DFT results

Q: What does mBEEF give for a (100)-oriented surface of MoPt3 [I4/mmm, no. 139] (3.9 Å thin film)?
A: The workfunction is 5.68 eV.

Q: What does DFT (r2SCAN) give for a (001)-oriented surface of V8Mo3 [C2/m, no. 12] (11.3 Å thin film)?
A: The workfunction is 4.00 eV.

Task: estimate the WC result for a (110)-oriented surface of Pd8ZnIn2 [C2/m, no. 12] (7.8 Å thin film).
Answer: workfunction 4.43 eV

Task: estimate the HSE03+SOC result for the (100) surface of Nb2W2Mo3 [C2/m] (14.9 Å film).
Answer: workfunction 3.88 eV

Task: estimate the DFT (r2SCAN) result for a (001) slab of SrNi2In2 (approximately 10 Å thick, indexed in the ordered unit cell, with Sn on the outermost In sites).
Answer: workfunction 4.53 eV

Task: estimate the DFT (r2SCAN) result for the (100) surface of Nb2NiGe2 [C2/m] (12.8 Å film).
Answer: workfunction 4.24 eV

Task: estimate the rev-vdW-DF2 result for a (11-20)-oriented surface of TaNb2C2 [R-3m, no. 166] (9.4 Å thin film).
Answer: workfunction 3.75 eV

Q: What does r²SCAN+rVV10 give for the (100) surface of RhPt2Cu8 [C2/m] (12.7 Å film)?
A: The workfunction is 5.15 eV.

Task: estimate the hybrid DFT (HSE06) result for the (100) surface of Pt2CuGa [I4/mmm] (6.0 Å film) (remark: doubtful: the k-mesh, or the interpolation on it, may be too coarse).
Answer: workfunction 4.89 eV

Task: estimate the hybrid DFT (HSE06) result for a (111)-oriented surface of Y2Ni6B [Fm-3m, no. 225] (4.5 Å thin film).
Answer: workfunction 3.10 eV

Q: What does r²SCAN+SOC give for a (100)-oriented surface of Pd8Cu2In [C2/m, no. 12] (6.6 Å thin film)?
A: The workfunction is 4.77 eV.

Q: What does hybrid DFT (HSE06) give for a (001)-oriented surface of CmAs [Fm-3m, no. 225] (14.5 Å thin film)?
A: The workfunction is 3.99 eV.

Task: estimate the DFT-PBEsol result for a (110) slab of MgGeO3 (≈8 Å thick, O → Se substitution at the outermost O sites) (remark: doubtful).
Answer: workfunction 4.86 eV

Task: estimate the r²SCAN+SOC result for a (110)-oriented surface of Y5Ir4In [P4/mmm, no. 123] (7.1 Å thin film).
Answer: workfunction 3.59 eV

Q: What does DFT-PBEsol give for a (110)-oriented surface of IrInO4 [I4_1md, no. 109] (7.0 Å thin film)?
A: The workfunction is 6.13 eV.

Task: estimate the DFT (r2SCAN) result for a (010)-oriented surface of RuIrCo4 [Amm2, no. 38] (6.5 Å thin film).
Answer: workfunction 4.51 eV